DFT results

At the optB86b-vdW level, ordered RuGe₀.₅Sn₀.₅ in P4/mmm, tetragonal shows a formation energy of -0.13 eV/atom.

According to LDA (VWN)+SOC, CaCu2Sn in R-3m (on the lattice of CaPd2Sn) (remark: doubtful) has a mean Fermi velocity of 7.708 10⁵ m/s.